Simulation summary

We ran LAK on r²SCAN geometries on an O atom (bonded to 1 Ga and 3 Zn at 1.95 to 2.03 Å) in a-Ga-Zn-O (cation ratio Ga:Zn = 1:5) (pristine, quenched model 3) (remark: such values missed their lab check; a learned potential made the glass) and found that its NQCC C_Q for ¹⁷O is 1.95 MHz. We ran r²SCAN on C interstitial at the vacancy-type Frank partial in cubic elemental silicon (Fd3̄m, No. 227) (Burgers vector 1/3⟨111⟩, line along ⟨110⟩, fault plane (111), core structure: 5/7 ring, with every atom fourfold, one defect per 15.4 Å of line) (remark: not checked against measurements) and found that its (+1/0) transition level above the bulk valence band maximum for the defect in bulk material is 0.12 eV and its (0/-1) transition level above the bulk valence band maximum for the defect in bulk material is 0.69 eV. We ran rev-vdW-DF2//r²SCAN+rVV10 on the reaction MgCl* + F* → Mg vacancy + MgFCl(g) at a top Mg atom (originally bonded to 3 O and 3 F) on fluorinated MgO(111), with 13.1 F per nm² (surface unit cell of 1.22 nm²) (remark: not checked against measurements) and found that its energy to desorb the etch product is 5.40 eV. We ran r²SCAN+rVV10 on a single bismuth adatom at a close-packed step of V(110) (remark: the adatom is metastable, as it's lower once it enters or rearranges the surface) and found that its total-energy difference, adatom at the base of the step minus adatom on the terrace is -0.471 eV. When N_O near the a-SiO₂/a-InGaZnO₄ interface (interface 1, depth 3.0 Å into a-InGaZnO₄, CN(Ga) = 1, CN(In) = 1, CN(Zn) = 2) is calculated with HSE (remark: one site in one model; its depth differs with its charge), the net spin polarization N↑ − N↓ in charge state +1 is 0.00 Bohr magnetons, the minimum bond length at the N atom (N–O bond), charge state +1 is 1.471 Å and the IAO-based partial atomic charge on N at total charge +1 is -0.86 e. When a surface Cu atom (bonded to O; 3.2 Å below the adsorbate-free surface's top heavy atom; one of 6 alike) beside reacted AlMe3 (split into CH3Al (on O), CH3 (on O) and CH3CuO (with CuO from the slab, with no bond to the surface)) on bare (111) face of Cu₂O (at a coverage of 0.81/nm²) is calculated with r²SCAN ΔSCF on r²SCAN+rVV10 geometries (remark: its lab check passed, but had no case like this; another termination may be more stable; the surface is metastable, as it has a lower form; includes a rearrangement of the slab; other products may be lower; less sure for a transition metal in a compound), the Cu 2p3/2 BE shift from the substrate signal is -0.06 eV, the initial-state contribution to the Cu 2p3/2 core-level shift relative to the substrate peak is -0.14 eV and the final-state term of ΔE_B(Cu 2p3/2) relative to the substrate peak is 0.08 eV. We ran ωB97M-V/SMD//B3LYP-D4 on the aqueous cleavage of the Si-H bond of SiH₃-H by HF₂⁻ with NH₄⁺ (associative reaction path, 1 M etchant as a preformed complex, 3 added explicit waters) (remark: this method missed its lab check) and found that its gas-phase ΔE_el part of the activation Gibbs energy at 25 °C is 19.9 kJ/mol, its continuum solvation contribution to ΔG‡ at 25 °C is 10.7 kJ/mol, its ZPE contribution to ΔG‡ at 25 °C is 2.1 kJ/mol, its thermal enthalpy term ΔH‡_therm of the Gibbs energy of activation at 25 °C is 0.0 kJ/mol and its contribution of the entropy of activation to ΔG‡ at 25 °C (−TΔS‡) is 39.1 kJ/mol. When the loss of one H atom from adsorbed CH₃CH(CH₃)OH to the Ru(0001) surface, leaving CH₃C(CH₃)OH* and H*, at a CH₂CHCH₂ precoverage of 2.9 per nm² (1.02 nm² surface supercell) is calculated with harmonic transition-state theory on RPBE//rev-vdW-DF2 (remark: may be too fast, as any rise to the separated fragments isn't counted; the reactant is unbound in this method, so this means little), the decadic logarithm of the forward rate coefficient in s⁻¹ at 200 °C is -1.3, the decadic logarithm of the forward rate coefficient in s⁻¹ at 300 °C is 1.0 and the decadic logarithm of the forward rate coefficient in s⁻¹ at 400 °C is 2.7. We ran HSE on Fe replacing B in c-boron nitride (charge -1, spin 2, about D2d symmetry, nucleus: B with 4 N at 1.50 to 1.59 Å, 2.6 Å from the atom with the most spin, mean of 8 alike) (remark: in a test radical the isotropic part was over 25% off the all-electron value) and found that its isotropic ¹¹B hyperfine coupling constant is 0.78 MHz and its ¹¹B anisotropic hyperfine constant b (A∥ = a + 2b) is 1.27 MHz. When the Sc-F pair (Sc_Si–Fᵢ) in 4H-carborundum (4H polytype, charge 0, C1 symmetry, local vibrational mode: the only one, mainly a stretch of C-F) is calculated with r²SCAN, the isotopic shift Δω in the harmonic approximation (¹³C relative to ¹²C at a site 1.43 Å from the F of the defect) is -14.9 cm^-1. We ran LAK on r²SCAN geometries on an O atom (bonded to 3 In; 3.79 Å from the defect) at interstitial H (charge +1; as a hydroxyl; nearest metals In at 2.6 Å, In at 2.7 Å, In at 2.7 Å, In at 2.8 Å and In at 2.8 Å) in amorphous In-Zn oxide (In:Zn = 5:1) (remark: such values missed their lab check; a learned potential made the glass) and found that its NQCC C_Q for ¹⁷O is 5.35 MHz. We ran binary-encounter-Bethe (BEB) theory on Hartree-Fock orbitals with an ωB97M-V threshold on gaseous GeCl2(SMe2) (name: dichloro(dimethyl sulfide)germanium) (remark: this method missed its lab check) and found that its peak electron-impact TICS is 18.8 Å². When Ta at the Σ27 (115)[1-10] symmetric tilt grain boundary in fcc Cu (substituting for Cu 2.6 Å from the boundary plane, one solute atom per 1.00 nm²) is calculated with r²SCAN (remark: this method missed its lab check), the dopant or impurity segregation energy, bulk Cu substitutional site as zero (negative if trapped) is -0.04 eV. When the S-vacancy pair (S_O–V_Zn) in zinc monoxide (charge 0, Cs symmetry, local vibrational mode: the 3rd highest of 4 found about its light atoms, in a phonon gap) is calculated with PBEsol at r²SCAN's lattice (remark: its lab check passed, but had no case like this), the harm. freq. is 336 cm^-1. We ran r²SCAN-D4//ωB97X-D3(BJ) on the gas-phase ion-pair formation e⁻ + Te(SMe)2 → Te(SMe)⁻ + SMe⁺ (rearranged) + e⁻ (remark: not checked against measurements) and found that its thermodynamic threshold (T = 0 K) is 8.20 eV. When the band of the C-H stretch of CH3 bonded to In and Mo (the higher in wavenumber of 2 such; one mode per cell) at the reacting site after the step InMe3 → InMe2* + Me* on bare Mo(110) surface (1.1 nm² supercell) is calculated with rev-vdW-DF2 (remark: such values missed their lab check in r2SCAN+rVV10; the product may have lower forms), the harm. freq. is 2953 cm^-1. We ran binary-encounter-Bethe (BEB) theory on G0W0 levels//ωB97X-D3(BJ) on gaseous Ta(SiCl3)Cl4 (name: tetrachloro(trichlorosilyl)tantalum) (remark: not checked against measurements) and found that its electron-impact total ionization cross section (TICS) at 10 eV is 0.0373 Å², its electron-impact total ionization cross section (TICS) at 12 eV is 0.462 Å², its electron-impact total ionization cross section (TICS) at 15 eV is 4.08 Å², its electron-impact total ionization cross section (TICS) at 20 eV is 12.0 Å², its electron-impact total ionization cross section (TICS) at 30 eV is 22.1 Å² and its electron-impact total ionization cross section (TICS) at 50 eV is 29.7 Å². We ran HSE on Zn replacing Al in α-aluminum(III) oxide (R3̄c, No. 167) (net magnetization 1 μB (q = 0), 0 μB (q = -1)) (remark: such values missed their lab check) and found that its emission FWHM at 0 K for electron capture in charge state 0 is 0.63 eV. When the elementary step CH₃I* → CH₃* + I* on the Al/Cu-terminated θ-CuAl₂(101) surface is calculated with optB88-vdW//rev-vdW-DF2 (remark: not checked against measurements), the reaction energy for separately adsorbed reactants and products is -1.71 eV. When an ordered monolayer of the phosphonic acid C2H7O3P (R-PO(OH)2 → RPO3H* + H*, R = ethyl, H* on a surface anion) on clean (101̄0) facet of GaN (3.04 molecules/nm², 1 per cell) is calculated with optB88-vdW on rev-vdW-DF2 geometries (remark: not checked against measurements; protons moved, so the layer isn't quite the equation's product), the reaction energy per molecule relative to the uncoated surface and gas-phase molecules (negative = favorable) is -5.55 eV. We ran TASK on r²SCAN geometries on hydrogen-doped c-SrTiO₃ (Pm-3m) (H on 4.17% of O sites, 2.1×10²¹ H atoms per cm³) (neutral dopants on a regular lattice, r2SCAN cell of the dopant-free crystal, SOC off) (remark: not checked against measurements) and found that its Fermi level position above the CBM (pristine host, same electron density, compensating jellium) is 0.210 eV. We ran r²SCAN on HSE06 geometries on the Ge-Y pair (Ge_Al–Y_Al) in aluminium nitride (charge 0, spin 1/2, about C1 symmetry, nucleus: Al with 4 N at 1.87 to 1.90 Å, 3.17 Å from the atom with the most spin) (remark: this charge is never the stable one; the isotropic part lacks core polarization) and found that its a_iso(²⁷Al) is 21.7 MHz and its b(²⁷Al) = (A_∥ − A_iso)/2 is 1.71 MHz. When an Al atom (bonded to 4 O at 1.67 to 1.89 Å; 2.7 Å from the defect's centre; 4.1 Å into the amorphous Al2O3 from the interface) at an O vacancy with added N (charge +5; 1.8 Å into the amorphous Al2O3 from the interface) in a stack of a-Al₂O₃-coated a-InGaZnO₄ is calculated with PBEsol ΔSCF on HSE06 geometries (remark: atoms' shifts narrowly missed their lab check; one small model of the interface; includes a wider rearrangement of the stack; an unsure alignment; atoms move off their sites; the frozen core made Al's shifts 12% off in test molecules), the defect-induced shift in the Al 2p binding energy of the same atom is 1.54 eV, the Al 2p initial-state shift referenced to the same atom without the defect is 1.56 eV and the core-hole screening contribution to the Al 2p shift with respect to the same atom in the absence of the defect is -0.02 eV. When the Si-Si pair (Si_Ga–Si_Ga) in gallium monophosphide (charge 0, Cs symmetry, local vibrational mode: the 2nd highest of 6) is calculated with r²SCAN (remark: the structure may be metastable in r2SCAN), the harm. freq. is 481 cm^-1, the harmonic wavenumber for a supercell of 64 lattice sites with single-k-point sampling is 483 cm^-1 and the harmonic frequency with ³⁰Si replacing ²⁸Si at both Si sites of the defect is 472 cm^-1. When Be replacing Zr in monoclinic zirconium(IV) oxide (net magnetization 1 μB (q = -1), 0 μB (q = -2)) is calculated with HISS (remark: it has rearranged away from the named sites; one charge is never the lowest (negative U); this method missed its lab check), the (-/2-) charge transition level above the VBM is 1.47 eV and the (-/2-) charge transition level below the CBM is 4.67 eV. We ran r²SCAN+rVV10 on tetragonal (P42/nmc) ZrO2 with Al on 12.5% of the cation sites and compensating vacancies on 3.12% of the O sites, with the dopants clustered on neighbouring sites (stress-free, Zr28Al4O62 cell) and found that its mean Z* of Al is 3.17 e, its mean Z* of Zr is 5.29 e and its mean Z* of O is -2.59 e. When Fe on La's site in hexagonal La2O3 (P-3m1) (charge +1, spin 3, about Cs symmetry, nucleus: O with 1 Fe at 1.90 Å and 3 La at 2.49 to 2.67 Å, 1.9 Å from the atom with the most spin, mean of 2 alike) is calculated with DD-PBE0 on HSE06 geometries (remark: the sign means little, as η is near 1), the eQV_zz/h at the ¹⁷O nucleus is -1.53 MHz. We ran harmonic transition-state theory on rev-vdW-DF2 on F loss from NbF₅* to give NbF₄* and F* on the Si-terminated (101̄2) facet of NbSi₂ already carrying 5.2 I adatoms per nm² (1.53 nm² surface supercell) (remark: this method missed its lab check on clean surfaces' barriers; the saddle is mainly another motion than the bond's breaking; may be too fast, as any rise to the separated fragments isn't counted) and found that its decadic logarithm of the forward rate coefficient in s⁻¹ at 200 °C is 7.8, its decadic logarithm of the forward rate coefficient in s⁻¹ at 300 °C is 8.6 and its decadic logarithm of the forward rate coefficient in s⁻¹ at 400 °C is 9.1. We ran ωB97M-V/SMD//B3LYP-D4 on the second intermediate in the aqueous cleavage of the Si-N bond of Si(NHSiH3)2(NH2)-NHSiH3 (a cluster model of silicon nitride) by F⁻ with NH4⁺ (3 further explicit waters, etchant at 1 mol/L, its parts already together, associative path; at this point: adduct) and found that its Si-N WBO (bond to leaving group) is 0.67, its central Si atomic charge (IAO) is 1.72 e, its IAO charge q(N) of the leaving atom is -1.16 e and its Si-F WBO (newly formed bond) is 0.37. When N_O near the a-Al₂O₃/a-InGa₃Zn₂O₈ interface (z = 0.2 Å into amorphous InGa₃Zn₂O₈, with z = 0 at interface 1) is calculated with HISS (remark: one site in one model; a metastable level in HSE06; the same calculation in HSE06 missed its lab check), the E_t − E_v (+1/0), a-InGa₃Zn₂O₈ is 2.67 eV. We ran r²SCAN+rVV10 on indium-doped ZrO₂ in the polar Pca2_1 phase, In on 6.25% of cation sites with compensating V_O on 1.56% of O sites ((111) film, 0% biaxial strain, Zr₃₀In₂O₆₃ SQS cell, homogeneous polarization switching via Pbcm with O crossing the cation planes) and found that its transition-state volume per cation is 33.67 Å^3 and its calculated bandgap (at the transition state) is 3.79 eV. When an O atom (bonded to 4 In; to 3 In without the defect; 2.72 Å from the defect) at an O vacancy (charge 0; the missing O was bonded to 3 In; nearest metals In at 1.9 Å, In at 2.0 Å, In at 2.3 Å, In at 2.5 Å and In at 3.4 Å) in In₂O₃ in the amorphous phase is calculated with LAK on r²SCAN geometries (remark: such values missed their lab check; a learned potential made the glass; it may ionize in a larger cell; includes a lasting rearrangement of the glass), the NQCC C_Q for ¹⁷O is 3.65 MHz.